First-principles data

When BaAgGe2 in Cmcm, no. 63 is calculated with DFT (r2SCAN), the average interband ε₂ between 800 and 2500 nm is 22. We ran r2SCAN+rVV10 on CuGe2Te4 in P-42m, no. 111 and found that its average interband ε₂ between 800 and 2500 nm is 5.2.